Formula	Symmetry	System	observed	Functional	Remark	Result
ordered Hf$_{0.5}$Zr$_{0.5}$O$_2$	Pc	Sc$_{Hf}$–La$_{Zr}$, long-range-ordered alloy	-	PBE0	the host may rearrange around La_Zr–Sc_Hf(+1)	(0/1+) thermodynamic transition level above the valence band edge 1.04 eV
β-Si3N4	P63/m	Zr on Si's site	-	r2SCAN	some electrons of Zr_Si(-2) may be the host's own	(2-/1-) thermodynamic transition level above the valence band edge 4.52 eV
monoclinic GaAlO$_3$	C2/m	Ga$_{i}$ defect	-	HSE06	-	(1+/3+) thermodynamic transition level above the valence band edge 3.39 eV; (1+/3+) thermodynamic transition level below the conduction band edge 1.80 eV
OsGa$_3$	P4$_2$/mnm	H$_{i}$ defect	-	r2SCAN with HSE06 band edges	-	(1-/1+) thermodynamic transition level above the valence band edge 0.86 eV; (1-/1+) thermodynamic transition level below the conduction band edge 0.28 eV
2H-tungsten(IV) sulfide	P6$_3$/mmc	Ge$_{W}$ defect	-	DD-RSH-CAM	further charges may be stable	(1-/0) thermodynamic transition level above the valence band edge 0.36 eV; (1-/0) thermodynamic transition level below the conduction band edge 1.26 eV; (2-/1-) thermodynamic transition level above the valence band edge 1.01 eV; (2-/1-) thermodynamic transition level below the conduction band edge 0.61 eV
zinc-blende indium arsenide	F-43m, no. 216	Br-for-As substitution	-	r2SCAN+rVV10 with HSE06 band edges	-	(1+/2+) thermodynamic transition level above the valence band edge 0.41 eV; (1+/2+) thermodynamic transition level below the conduction band edge 0.01 eV; (0/1+) thermodynamic transition level above the valence band edge 0.42 eV; (0/1+) thermodynamic transition level below the conduction band edge 0.00 eV
monoclinic ZrO2	P21/c	Hf on Zr's site next to La on Zr's site	-	HSE06	the host may rearrange around Hf_Zr–La_Zr(+1)	(1+/2+) thermodynamic transition level above the valence band edge 0.28 eV; (1+/2+) thermodynamic transition level below the conduction band edge 4.93 eV; (0/1+) thermodynamic transition level above the valence band edge 0.34 eV; (0/1+) thermodynamic transition level below the conduction band edge 4.87 eV
barium fluorozirconate	Cmme	F$_{i}$ defect	-	HSE06	-	(0/1+) thermodynamic transition level above the valence band edge 0.94 eV; (0/1+) thermodynamic transition level below the conduction band edge 7.77 eV; (1-/0) thermodynamic transition level above the valence band edge 2.35 eV; (1-/0) thermodynamic transition level below the conduction band edge 6.37 eV
BiO(IO3)	Pca21	Zr on Bi's site	-	HSE06	-	(1-/1+) thermodynamic transition level above the valence band edge 2.41 eV; (1-/1+) thermodynamic transition level below the conduction band edge 1.13 eV
gallium mononitride	-	Sn$_{Ga}$–F$_{N}$	-	r2SCAN	-	(1+/3+) thermodynamic transition level above the valence band edge 0.68 eV
Zn$_2$MoO$_4$(TeO$_3$)	P2$_1$	Al$_{Zn}$ defect, Wyckoff position 2a (0.02, 0, 0.26)	-	DD-RSH-CAM	-	(0/1+) thermodynamic transition level above the valence band edge 4.77 eV; (0/1+) thermodynamic transition level below the conduction band edge 1.39 eV; (1-/0) thermodynamic transition level above the valence band edge 5.68 eV; (1-/0) thermodynamic transition level below the conduction band edge 0.49 eV
CaSnF$_6$	Fm$\bar{3}$m	Sb$_{Sn}$ defect	-	HSE06	-	(0/1+) thermodynamic transition level above the valence band edge 5.63 eV; (0/1+) thermodynamic transition level below the conduction band edge 2.46 eV; (1-/0) thermodynamic transition level above the valence band edge 6.15 eV; (1-/0) thermodynamic transition level below the conduction band edge 1.95 eV
ordered Mg$_{0.5}$Zn$_{0.5}$Se	I$\bar{4}$2d	Va$_{Se}$ defect	-	r2SCAN+rVV10 with HSE06 band edges	-	(0/2+) thermodynamic transition level above the valence band edge 1.56 eV; (0/2+) thermodynamic transition level below the conduction band edge 1.50 eV; (1-/0) thermodynamic transition level above the valence band edge 2.86 eV; (1-/0) thermodynamic transition level below the conduction band edge 0.20 eV
Al$_7$BN$_8$	Cm	Cr$_{Al}$ defect, 4b site (0.34, 0.24, 0.17)	-	r2SCAN with HSE06 band edges	-	(2+/3+) thermodynamic transition level above the valence band edge 0.76 eV; (2+/3+) thermodynamic transition level below the conduction band edge 4.32 eV; (1+/2+) thermodynamic transition level above the valence band edge 1.49 eV; (1+/2+) thermodynamic transition level below the conduction band edge 3.60 eV; (0/1+) thermodynamic transition level above the valence band edge 2.59 eV; (0/1+) thermodynamic transition level below the conduction band edge 2.49 eV
rutile ZnF2	P42/mnm	S on F's site	-	r2SCAN with HSE06 band edges	further charges may be stable	(1+/3+) thermodynamic transition level above the valence band edge 1.68 eV; (1+/3+) thermodynamic transition level below the conduction band edge 4.48 eV; (0/1+) thermodynamic transition level above the valence band edge 1.88 eV; (0/1+) thermodynamic transition level below the conduction band edge 4.28 eV; (1-/0) thermodynamic transition level above the valence band edge 3.66 eV; (1-/0) thermodynamic transition level below the conduction band edge 2.49 eV
C4H5AgN2	P21/c	H vacancy, site 4e at 0.16 0.48 0.11	-	DD-RSH-CAM	-	(0/1+) thermodynamic transition level above the valence band edge 1.13 eV; (0/1+) thermodynamic transition level below the conduction band edge 4.72 eV; (1-/0) thermodynamic transition level above the valence band edge 4.07 eV; (1-/0) thermodynamic transition level below the conduction band edge 1.77 eV
erbium pyrogermanate (Er$_2$Ge$_2$O$_7$)	-	Mg$_{Er}$ defect	-	HSE06	4f levels left out	(1-/1+) thermodynamic transition level above the valence band edge 1.22 eV; (1-/1+) thermodynamic transition level below the conduction band edge 4.55 eV
Cs2Ac2ZrSe6	C2/m	Al on Zr's site	-	r2SCAN+rVV10 with HSE06 band edges	-	(2+/3+) thermodynamic transition level above the valence band edge 0.28 eV; (2+/3+) thermodynamic transition level below the conduction band edge 2.40 eV; (1+/2+) thermodynamic transition level above the valence band edge 0.49 eV; (1+/2+) thermodynamic transition level below the conduction band edge 2.20 eV; (1-/0) thermodynamic transition level above the valence band edge 1.11 eV; (1-/0) thermodynamic transition level below the conduction band edge 1.57 eV
Bi$_6$TeO$_{12}$	R$\bar{3}$	Bi$_{i}$ defect	-	HSE06	-	(1+/3+) thermodynamic transition level above the valence band edge 1.96 eV; (1+/3+) thermodynamic transition level below the conduction band edge 1.56 eV
La3CuSnSe7 (lanthanum copper tin selenide)	P63	antimony-on-tin substitution (Sb_Sn)	-	r2SCAN+rVV10 with HSE06 band edges	-	(0/1+) thermodynamic transition level above the valence band edge 1.06 eV; (0/1+) thermodynamic transition level below the conduction band edge 1.12 eV; (1-/0) thermodynamic transition level above the valence band edge 1.27 eV; (1-/0) thermodynamic transition level below the conduction band edge 0.91 eV
strontium tungsten oxide	P4/nbm	C$_{O}$ defect	-	r2SCAN with HSE06 band edges	-	(0/1+) thermodynamic transition level above the valence band edge 2.57 eV; (0/1+) thermodynamic transition level below the conduction band edge 2.77 eV; (1-/0) thermodynamic transition level above the valence band edge 4.14 eV; (1-/0) thermodynamic transition level below the conduction band edge 1.20 eV; (2-/1-) thermodynamic transition level above the valence band edge 4.21 eV; (2-/1-) thermodynamic transition level below the conduction band edge 1.13 eV
CaSc2O4	Cmcm	interstitial H	-	r2SCAN with HSE06 band edges	-	(1-/1+) thermodynamic transition level above the valence band edge 4.13 eV; (1-/1+) thermodynamic transition level below the conduction band edge 0.36 eV
zinc monoxide	-	In$_{Zn}$–Ag$_{Zn}$	-	HSE06	-	(0/1+) thermodynamic transition level above the valence band edge 0.78 eV; (0/1+) thermodynamic transition level below the conduction band edge 1.75 eV
10H-carborundum	P3m1	B$_{Si}$ defect, 1b position, fractional coordinates 1/3, 2/3, 0.1	SiC (4H, P63mc): defect level above the valence band = 0.29 eV (for B, acceptor), defect level above the valence band = 647 meV (for B, acceptor, hexagonal site, photoluminescence)	r2SCAN with HSE06 band edges	-	(1-/0) thermodynamic transition level above the valence band edge 0.65 eV; (1-/0) thermodynamic transition level below the conduction band edge 2.26 eV